amorphous InGaZnO4 generated with a cooling rate of 3 K/ps, Zn atom (bonded to 3 O; to 4 O without the defect; 1.73 Å from the defect) at an O vacancy (charge 0; the missing O was bonded to 1 In, 1 Ga and 2 Zn; nearest metals Ga at 1.7 Å, Zn at 1.7 Å, In at 2.6 Å, Zn at 2.8 Å and Ga at 3.7 Å) by LAK on r2SCAN geometries (remark: such values missed their lab check; a learned potential made the glass) -> ⁶⁷Zn C_Q 17.7 MHz